DFT results

Crystal	Symmetry	System	experiment	Theory	Remark	Result
NiSi$_{2}$	-	close-packed step with a triangular microfacet (type B) between (111) terraces, fluorite structure, unreconstructed, terrace ending in a whole Si-Ni-Si layer, one layer high, from the vicinal (331) surface with terraces 7.7 Å wide, second lowest-energy edge termination in PBEsol at midway chemical potentials, whose least coordinated atom is Ni with 4 neighbours, with 1 fewer Si atom per period than the crystal and its terraces would have	-	PBEsol	the same calculation in r2SCAN+rVV10 missed its lab check	E$_{step}$ per period (μ halfway between the pure-element limits) 852 meV; step energy per unit length at chemical potentials midway between the pure-element limits 223.5 meV/Å; E$_{step}$ per period (Ni-rich, μ_Ni = μ of pure Ni) 514 meV; E$_{step}$ per period (Si-rich, μ_Si = μ of pure Si) 1190 meV
monoclinic HfO$_{2}$ of space group P21/c with a cation-site Si fraction of 6.25%, dopants filling adjacent cation planes in sequence normal to the polar phase's b axis	-	Hf$_{30}$Si$_{2}$O$_{64}$ supercell, zero stress	-	r²SCAN	not checked against measurements	calculated E$_{g}$ (counting any defect levels) 4.69 eV
the reaction CCHCHCHC* → CHCHCHC* + C* on Rh(111) precovered with 6.0 O per nm²	-	1.01 nm² cell	-	harmonic transition-state theory on r²SCAN+rVV10//rev-vdW-DF2	the same calculation in rev-vdW-DF2 missed its lab check on clean surfaces' barriers; the slab's lower magnetic state isn't used	log10 k$_{fwd}$ (s⁻¹) at 200 °C -3.9; log10 k$_{fwd}$ (s⁻¹) at 300 °C -1.1; log10 k$_{fwd}$ (s⁻¹) at 400 °C 1.0; log10 of the reverse rate constant in s⁻¹ at 300 °C, per site at unit coverages 6.0
InP	F$\bar{4}$3m	ordered S-for-P substitution (1 per 8 P sites), F$\bar{4}$3m In$_{8}$P$_{7}$S cell, zero net charge, (111)[11$\bar{2}$] shear deformation with all other strains free to relax	-	PBEsol	-	Cauchy shear stress at 21% shear strain 2.04 GPa; Cauchy shear stress at 24.5% shear strain 2.19 GPa; Cauchy shear stress at 28% shear strain 2.32 GPa; Cauchy shear stress at 31.5% shear strain 2.41 GPa; Cauchy shear stress at 35% shear strain 2.44 GPa; Cauchy shear stress at 38.5% shear strain 2.39 GPa
splitting of surface-bound OH into adsorbed hydrogen and oxygen atoms on Si-terminated TaSi$_{2}$(10$\bar{1}$2)	-	-	-	harmonic transition-state theory on r²SCAN+rVV10//rev-vdW-DF2	the same calculation in rev-vdW-DF2 missed its lab check on barriers	log10 k$_{fwd}$ (s⁻¹) at 200 °C 5.0; log10 k$_{fwd}$ (s⁻¹) at 300 °C 6.4; log10 k$_{fwd}$ (s⁻¹) at 400 °C 7.4
Si	-	Co$_{\mathrm{i}}$, lowest formation energy configuration for each q	Si (Fd-3m): defect level above the valence band 0.31 eV (for Co, donor, assigned to interstitial Co, site assignment unconfirmed)	r²SCAN	the spin is unsure	charge-state transition level (+/0) referenced to the VBM 0.62 eV; pressure derivative of the (+1/0) level position above the valence-band maximum 17 meV/GPa; rate of change with pressure of E$_{C}$ − E$_{T}$ for the (+1/0) level -35 meV/GPa
GaAs	-	C$_{\mathrm{i}}$, charge 0, spin 1, about Cs symmetry, nucleus: As with 1 C at 1.84 Å and 2 Ga at 2.41 Å, 1.84 Å from the atom with the most spin	-	HSE06	the isotropic part lacks core polarization; in a test radical the isotropic part was over 25% off the all-electron value	⁷⁵As A-tensor principal value closest to zero -83.0 MHz; intermediate-magnitude principal value of the ⁷⁵As hyperfine tensor -99.8 MHz; largest-magnitude principal value of the ⁷⁵As hyperfine tensor 230 MHz
OH⁻ attack on SiH$_{3}$-H in water leading to Si–H cleavage	-	3 additional explicit water molecules, 1 M etchant, associative mechanism	-	r²SCAN-D4/SMD//B3LYP-D4	this method missed its lab check	largest free energy barrier at 25 °C measured from the reactants or any preceding minimum 60.7 kJ/mol; per-bond log10 TST rate (rate in s⁻¹) for 1 M etchant at T = 25 °C 2.2
gaseous Ru(Me-amd)	-	name: (N,N'-dimethylacetamidinato)ruthenium	-	r²SCAN-D4//ωB97X-D3(BJ)	not checked against measurements	anion VDE 0.75 eV
cyclo[CCH$_{2}$CH$_{2}$CHCCH$_{2}$CH$_{2}$CH]_ad + O_ad → cyclo[CCH$_{2}$CH$_{2}$CHCCHCH$_{2}$CH]_ad + OH_ad on the (111) surface of Ir	-	-	-	rev-vdW-DF2	-	C–H distance in the transition state, breaking bond 1.45 Å; d$_{TS}$(H-O), forming bond 1.46 Å; ν‡ (magnitude of the imaginary frequency, fixed slab) 1382 cm-1; Bader charge on the adsorbate in the transition state (net) -0.99 e; zero-point energy contribution to the forward activation barrier -0.15 eV
SiI$_{3}$OC(CH$_{3}$)(CHC(CH$_{3}$)(O))* → acac* + SiI$_{3}$* on the Si-terminated (011) surface of MnP-type RhSi (b < a < c)	-	acac: acetylacetonate	-	harmonic transition-state theory on r²SCAN+rVV10//rev-vdW-DF2	the same calculation in rev-vdW-DF2 missed its lab check on barriers; only an estimate, as no saddle converged; a reactant or product has no intact minimum; further bonds break past the saddle	reactive sticking coefficient at 300 °C (log10) 0.0
MoSe$_{2}$ multilayer (N = 4) with the atomic-plane sequence AbA CaC AbA BcB	-	stacking order: bottom → top, anions: uppercase	-	LDA	not checked against measurements	E$_{v}$ vs. top-surface vacuum level -5.269 eV; E$_{CBM}$ w.r.t. the vacuum above the top surface -4.420 eV